Simulation summary

We ran r2SCAN on nisbite (nickel diantimonide) and found that its bulk elastic modulus is 96 GPa.
We ran r2SCAN on AcAgOS in P4/nmm and found that its bulk elastic modulus is 75 GPa.
When CaPd$_{4}$Si$_{3}$ in P4/mmm is calculated with r2SCAN, the bulk elastic modulus is 134 GPa.
When RaSnO$_{3}$ in R-3m is calculated with r2SCAN, the bulk elastic modulus is 104 GPa.
When MnFe$_{4}$B$_{2}$P in I4/mcm is calculated with r2SCAN, the bulk elastic modulus is 191 GPa.
We ran r2SCAN+U on SrCaCu$_{2}$O$_{4}$ in P4/mmm and found that its bulk elastic modulus is 129 GPa.
When InSnBi in I4$_{1}$md is calculated with r2SCAN+rVV10, the bulk elastic modulus is 39 GPa.
We ran r2SCAN on L12 VIr$_{3}$ and found that its bulk elastic modulus is 349 GPa.